With optB88-vdW//r2SCAN+rVV10, we obtain for the reaction HfCp(NMe2)3 → C11H22HfN3* + H* (by C-H scission; HfCp(NMe2)3 = (cyclopentadienyl)tris(dimethylamido)hafnium) at a full inhibitor layer of 3-hexyne (bound by hexyne → C6H9* + ½ H2; 2.7 per nm²), less one molecule per cell, on bare Cu(111) surface (A = 1.48 nm² per cell) (remark: not checked against measurements; the inhibitors move aside, over an unknown barrier) an E(adsorbed products) − E(separated reactants) of -0.19 eV.
With rev-vdW-DF2, we obtain for the reaction Mo((CH3)3CN)2(N(CH3)2)2* → Mo((CH3)3CN)2(CH3NCH2)(N(CH3)2)* + H* on Mo(110) (remark: this method puts whole depositions too far uphill) an energy change of the surface reaction, each species adsorbed on its own of -0.90 eV.
Calculations on the reaction RhO(CH2CHCHCH2)* → RhO* + CH2CHCHCH2* on Rh(111) with rev-vdW-DF2 (remark: this method puts whole depositions too far uphill) yield an energy change of the surface reaction, each species adsorbed on its own of 0.24 eV.
With r2SCAN+rVV10, we obtain for the reaction Ru(tmm)(CO)3 → Ru(tmm)(CO)2* + CO (Ru(tmm)(CO)3 = tricarbonyl(trimethylenemethane)ruthenium) at a full inhibitor layer of (tert-butyl)(dimethylamino)dimethylsilane (bound by SiMe2(tBu)(NMe2) + H* → SiC6H15* + C2H7N; 2.1 per nm²) on amorphous SiO$_{2}$ film surface with an areal OH density of 4.1/nm² (A = 1.45 nm² per cell) (remark: not checked against measurements; one patch of a glass that a learned potential made; the slab has a lower form) an E(adsorbed products) − E(separated reactants) of 1.56 eV and a ΔE$_{rxn}$ (separated reactants → separated products) of 1.43 eV.
Calculations on the reaction Ir(EtCp)* → Ir(cyclo[C(CHCH3)CHCHCHCH])* + H* on Ir(111) with RPBE//rev-vdW-DF2 (remark: this method puts whole depositions too far uphill) yield an energy change of the surface reaction, each species adsorbed on its own of 0.61 eV.
Calculations on the etch step (*Ge)2SiF2 + F(g) → (*Ge)SiF3 + *Ge• (F• breaking the Si-Ge back bond, from the Si side; once the site has reacted with 1 F2) on Si$_{0.5}$Ge$_{0.5}$(100)-(2×1) with one F per dimer atom (four-coordinate silicon site, initial bond distances 1.58 and 1.59 Å to fluorine, 2.37 and 2.37 Å to germanium, 1.22 nm² cell) with r2SCAN+rVV10 (remark: not checked against measurements; a structure isn't fully relaxed; its electronic state is in doubt; one random arrangement of the alloy) yield a ΔE$_{rxn}$ (separated reactants → product) of -4.18 eV.
Calculations on the reaction O-H* + HfCpCl3 → O-HfCl3* + CpH (HfCpCl3 = trichloro(cyclopentadienyl)hafnium) on amorphous HfO$_{2}$ film surface with an areal OH density of 6.7/nm² (A = 1.19 nm² per cell) with rev-vdW-DF2//r2SCAN+rVV10 (remark: not checked against measurements; one patch of a glass that a learned potential made) yield an E(adsorbed products) − E(separated reactants) of -1.39 eV, a ΔE$_{rxn}$ (separated reactants → separated products) of -1.22 eV and a ΔE$_{des}$ (gaseous product) of 0.17 eV.
With r2SCAN+rVV10//rev-vdW-DF2, we obtain for H abstraction from H$_{2}$O* forming OH* and H* on Ru(10$\bar{1}$5) functionalized with 1.8 acac per nm² (1.69 nm² cell, acac: acetylacetonate) (remark: not checked against measurements) an energy change of the surface reaction, each species adsorbed on its own of -0.55 eV.